First-principles data

We ran harmonic transition-state theory on rev-vdW-DF2 on the H-elimination step cyclo[C(CHC)CH(O)CCHCHCH]* → cyclo[C(CHC)CCHCHCCH(O)]* + H* on an Ru(10-15) slab (remark: this method missed its lab check on barriers) and found that its log10(k1/s⁻¹), forward step, T = 200 °C is 6.9, its log10(k1/s⁻¹), forward step, T = 300 °C is 8.0, its log10(k1/s⁻¹), forward step, T = 400 °C is 8.8 and its log10 kb (s⁻¹ per site, unit coverages) at 300 °C is 7.7.
When the reaction CH₂C* + O* → CHC* + OH* on the Mo(111) surface is calculated with harmonic transition-state theory on optB88-vdW//rev-vdW-DF2 (remark: the same calculation in rev-vdW-DF2 missed its lab check on barriers), the log10 of the forward reaction rate per site in s⁻¹ at unit coverages and 200 °C is 3.4, the log10 of the forward reaction rate per site in s⁻¹ at unit coverages and 300 °C is 5.0, the log10 of the forward reaction rate per site in s⁻¹ at unit coverages and 400 °C is 6.2 and the log10 kb (s⁻¹ per site, unit coverages) at 300 °C is 4.8.
When decomposition of adsorbed SiF₂CH₃ to adsorbed CH₃ and adsorbed SiF₂ on the Ir(111) surface is calculated with harmonic transition-state theory on rev-vdW-DF2 (remark: this method missed its lab check on barriers), the log10(k1/s⁻¹), forward step, T = 200 °C is 8.1, the log10(k1/s⁻¹), forward step, T = 300 °C is 8.8, the log10(k1/s⁻¹), forward step, T = 400 °C is 9.3 and the log10 kb (s⁻¹ per site, unit coverages) at 300 °C is 5.7.
When SiBrI₃* → SiBrI₂* + I* on the Si-terminated (10-11) surface of hexagonal MoSi₂ is calculated with harmonic transition-state theory on rev-vdW-DF2 (remark: this method missed its lab check on barriers), the log10(k1/s⁻¹), forward step, T = 200 °C is 8.5, the log10(k1/s⁻¹), forward step, T = 300 °C is 9.3, the log10(k1/s⁻¹), forward step, T = 400 °C is 9.9 and the log10 of the reaction probability per gas-surface collision at 300 °C is -2.3.